Computed values

Calculations on orthorhombic Al$_5$AsSb$_4$ [No. 44] with MACE-MPA-0 (machine-learned potential) yield a bulk elastic modulus of 55 GPa. With DFT-PBEsol, we obtain for orthorhombic PtNa$_2$Se$_2$ [No. 36] a bulk elastic modulus of 35 GPa. Calculations on triclinic Au$_2$Ni$_2$Y$_2$La [No. 2] with MACE-MPA-0 (machine-learned potential) yield a bulk elastic modulus of 73 GPa. Calculations on tetragonal Nb$_2$ScSi$_2$ [No. 127] with DFT-PBEsol yield a bulk elastic modulus of 168 GPa. Calculations on Sc2AsPO6 [R3m] with SevenNet-0 (machine-learned potential) yield a bulk elastic modulus of 67 GPa. Calculations on monoclinic Rb$_2$TeO$_2$F$_4$ [No. 12] with SevenNet-l3i5 (machine-learned potential) yield a bulk elastic modulus of 16 GPa. With DFT-r2SCAN, we obtain for Al5InSb6 [P31m] a bulk elastic modulus of 54 GPa. Calculations on rhombohedral NbHf$_5$N$_6$ [No. 155] with DFT-PBEsol yield a bulk elastic modulus of 287 GPa. With DFT-r2SCAN, we obtain for tetragonal CoTaZrSi$_2$ [No. 119] a bulk elastic modulus of 166 GPa. Calculations on monoclinic Al$_6$SbPAs$_4$ [No. 8] with DFT-PBEsol yield a bulk elastic modulus of 70 GPa. With PET-MAD-S 1.6 (machine-learned potential), we obtain for cubic CdNaAs [No. 216] a bulk elastic modulus of 44 GPa. With PET-MAD-S 1.6 (machine-learned potential), we obtain for rhombohedral PdRbF$_6$ [No. 166] a bulk elastic modulus of 24 GPa. Calculations on orthorhombic Zn$_4$Mg$_4$SeTe$_7$ [No. 25] with DFT-r2SCAN yield a bulk elastic modulus of 44 GPa. Calculations on monoclinic Mn$_6$WMo$_2$Si$_3$ [No. 12] with DFT-PBEsol yield a bulk elastic modulus of 282 GPa. With DFT-r2SCAN, we obtain for cubic Y$_3$GeC [No. 221] a bulk elastic modulus of 88 GPa. Calculations on monoclinic Zn$_3$MgS$_3$Te [No. 6] with DFT-PBEsol yield a bulk elastic modulus of 64 GPa. Calculations on Ca4GeTe3S2 [P1] with PET-OMAD-S (machine-learned potential) yield a bulk elastic modulus of 42 GPa. With DFT-HSE06, we obtain for Hf2AlGe4 [P-4m2] a bulk elastic modulus of 109 GPa. Calculations on tetragonal Ag$_2$MgGeSe$_4$ [No. 82] with PET-OMat-S (machine-learned potential) yield a bulk elastic modulus of 45 GPa. With DFT-r2SCAN, we obtain for rhombohedral Bi$_2$Ag$_3$K$_2$Fr [No. 166] a bulk elastic modulus of 19 GPa. With MACE-MPA-0 (machine-learned potential), we obtain for tetragonal Cu$_2$Ag$_2$Co$_3$ [No. 107] a bulk elastic modulus of 123 GPa. With MACE-MPA-0 (machine-learned potential), we obtain for La2AgCu [Pmc21] a bulk elastic modulus of 46 GPa. With PET-MAD-S 1.6 (machine-learned potential), we obtain for hexagonal CuAuY$_2$Si$_2$ [No. 187] a bulk elastic modulus of 94 GPa. Calculations on KRbLi2Te2 [P4mm] with PET-OMat-S (machine-learned potential) yield a bulk elastic modulus of 19 GPa. With PET-OMat-S (machine-learned potential), we obtain for TaNi2Zn [P4/mmm] a bulk elastic modulus of 170 GPa. Calculations on trigonal BeBaAsH [No. 156] with SevenNet-l3i5 (machine-learned potential) yield a bulk elastic modulus of 57 GPa. Calculations on CsRu2AsP [Cmcm] with SevenNet-0 (machine-learned potential) yield a bulk elastic modulus of 44 GPa. With DFT-r2SCAN, we obtain for cubic In$_8$IrCu$_3$ [No. 221] a bulk elastic modulus of 79 GPa. Calculations on orthorhombic BeLi$_2$Ge [No. 44] with DFT-PBEsol yield a bulk elastic modulus of 62 GPa. With DFT-r2SCAN, we obtain for Ba2Ga2Al2Se5S3 [P1] a bulk elastic modulus of 31 GPa. Calculations on hexagonal InCu$_3$Au$_2$ [No. 189] with DFT-PBEsol yield a bulk elastic modulus of 139 GPa. With MACE-MPA-0 (machine-learned potential), we obtain for orthorhombic BiIn$_3$Cu$_4$ [No. 25] a bulk elastic modulus of 62 GPa.